First-principles data

compound & space group & theory & remark & result \\
\hline
Ta3Sn & Pm-3n & HSE06 & doubtful: the k-mesh, or the interpolation on it, may be too coarse & DOS near EF (about ±0.2 eV) 0.816 states/eV per atom \\
NbFeF6 & Fm-3m & LDA+U & - & DOS near EF (about ±0.2 eV) 0.594 states/eV per atom; spin polarization near the Fermi level -100 %; highest spin moment of any atom 3.837 μ_B \\